With r2SCAN+U, we obtain for MnMoSCl₃ (C2/c) a formation energy of -1.15 eV per atom.

With r²SCAN, we obtain for RbSb2O3I (R3m) a formation energy of -1.48 eV per atom.